SiH2(NHtBu)2 adsorbed on bare GaAs(110) (coverage 0.55 per nm², intact) was studied in r2SCAN+rVV10, where its deformation energy of the surface equals 0.45 eV, its deformation energy of the adsorbate equals 0.46 eV, its interaction energy of the deformed adsorbate and surface equals -2.10 eV and its nonlocal dispersion term of the adsorption energy equals -0.62 eV.